When KLiS (space group P4/nmm) is calculated with r2SCAN+rVV10, the modulus of rigidity is 19 GPa and the tensile modulus is 49 GPa. When lithium manganese dioxide (LiMnO2) (space group I41/a) is calculated with r2SCAN+U, the magnetic moment per atom is 0.0 Bohr magnetons per atom. When SrHgBi (space group P63mc) is calculated with DFT-r2SCAN, the formation energy from the elements is -0.6 eV/atom. When LuScNi2 (space group Fm-3m) is calculated with DFT-r2SCAN, the calculated VBM–CBM gap is 0.0 eV. When Ti2Fe3Si (space group P63/mmc) is calculated with DFT-r2SCAN, the magnetic moment per atom is 0.7 Bohr magnetons per atom. We ran DFT-r2SCAN on RbTlAlF5 (space group Pmmm) and found that its mean atomic volume is 18 Å3/atom. We ran DFT-r2SCAN on KPt4P (space group P-1) and found that its volumetric mass density is 9.18 g cm⁻³, its E_compound − E_competing phases is 79 meV/atom, its cohesive energy Ec is 4.80 eV/atom and its total density of states (TDOS) at EF is 0.27 per eV per atom. When cobaltous chromate (CoCrO4) (space group Cmcm) is calculated with r2SCAN+rVV10, the largest site-resolved magnetic moment is 2.47 μB, the μ0M is 0.00 T and the energy of the lowest non-ferromagnetic order relative to the ferromagnetic state is -10 meV per magnetic atom. We ran DFT-r2SCAN on La2CoGe6 (space group Pm) and found that its formation energy from the elements is -0.5 eV/atom. We ran r2SCAN+U on CaFe11O16 (space group Cm) and found that its mean atomic volume is 11 Å3/atom. We ran r2SCAN+U on double perovskite Ca2CoWO6 and found that its magnetic moment per atom is 0.0 Bohr magnetons per atom. When Mg4Co2GeO8 (space group I4/mmm) is calculated with r2SCAN+U, the mean atomic volume is 10 Å3/atom.